A nickel-for-copper substitution (Ni_Cu) (12-fold site) in Cu4Hf3Si2 (space group P-62m, No. 189) (1 in every 12 substituted) was studied in HSE06, where its mean density of states in a window of roughly ±0.4 eV centred on E_F equals 0.266 states/eV per atom.
Within HISS, a tantalum-for-hafnium substitution (Ta_Hf) in Hf2NiZr (space group P4/mmm, No. 123) (1 in every 16 substituted) is found to have a mean density of states in a window of roughly ±0.4 eV centred on E_F of 0.771 states/eV per atom.
Within HISS, a tungsten-for-tin substitution (W_Sn) in A15 niobium-tin (space group Pm-3n, No. 223) (1 in every 8 substituted) is found to have a mean density of states in a window of roughly ±0.4 eV centred on E_F of 0.791 states/eV per atom.
Within TASK, a neutral Si vacancy (4-fold site) in YIrPtSi2 (space group P4/nmm) (40-atom cell) is found to have a mean density of states in a window of roughly ±0.4 eV centred on E_F of 0.296 states/eV per atom.
Ba2Mg4AgAuSi2 (space group Amm2) was studied in HSEsol, where its mean density of states in a window of roughly ±0.4 eV centred on E_F equals 0.358 states/eV per atom.
Within HISS, a neutral missing tin atom (V_Sn) (next to 6 S) in HfS2SnTe2 (space group P3m1, No. 156) (calculated in a cell of 36 atoms) is found to have a mean density of states in a window of roughly ±0.4 eV centred on E_F of 0.448 states/eV per atom.
MoRh8W3 (space group Cm, No. 8) was studied in PBEsol, where its mean density of states in a window of roughly ±0.4 eV centred on E_F equals 0.726 states/eV per atom, its Voigt–Reuss–Hill shear modulus equals 160.7 GPa, its VRH Young's modulus equals 412.0 GPa, its highest zone-center phonon frequency of the computed cell equals 269.1 1/cm, its MoRh2–WRh2 mixing energy (Cmcm endmembers as reference) equals -0.239 meV/atom and its ν_VRH equals 0.282.
Within r²SCAN, a neutral missing cobalt atom (V_Co) in CoF6In (space group R-3, No. 148) (calculated in a cell of 32 atoms) (remark: doubtful: the cells may differ in a second way, such as a distortion that only some of them made, so their differences needn't come from the stated change) is found to have a mean density of states in a window of roughly ±0.4 eV centred on E_F of 0.544 states/eV per atom.
Within HSE06, Mg2TiSn (space group P4/mmm) is found to have a mean density of states in a window of roughly ±0.4 eV centred on E_F of 0.432 states/eV per atom.
CGe3 (space group Imm2, No. 44) was studied in PBEsol, where its mean density of states in a window of roughly ±0.4 eV centred on E_F equals 0.125 states/eV per atom and its mixing energy relative to Ge and C in the P63/mmc structure equals 404.1 meV/atom.
Within PBEsol, Ag2Au2LaLi3 (space group C2/m, No. 12) is found to have a mean density of states in a window of roughly ±0.4 eV centred on E_F of 0.408 states/eV per atom and a Li3LaAg4–Li3LaAu4 mixing energy (R-3m endmembers as reference) of -42.78 meV/atom.
Within r²SCAN, a neutral H interstitial in Pd12Au3Sb (space group P4/mmm) (32-atom cell) is found to have a mean density of states in a window of roughly ±0.4 eV centred on E_F of 0.943 states/eV per atom.
Within PBEsol, Cd substituting for Ag (site 2 of 4) in Ag9Ga2Sn (space group P4/mmm) (1 in 18) (remark: doubtful) is found to have a mean density of states in a window of roughly ±0.4 eV centred on E_F of 0.318 states/eV per atom.
Within LDA (VWN), AgPt4 (space group C2/m, No. 12) is found to have a mean density of states in a window of roughly ±0.4 eV centred on E_F of 1.209 states/eV per atom.
A phosphorus-for-carbon substitution (P_C) (next to 6 Ti) in C2N2NbTi3 (space group R3m, No. 160) (1 in every 8 substituted) was studied in r²SCAN, where its mean density of states in a window of roughly ±0.4 eV centred on E_F equals 0.361 states/eV per atom.
A nickel-for-iridium substitution (Ni_Ir) in Hf2IrTa (space group P4/mmm, No. 123) (1 in every 8 substituted) was studied in PBEsol, where its mean density of states in a window of roughly ±0.4 eV centred on E_F equals 0.844 states/eV per atom.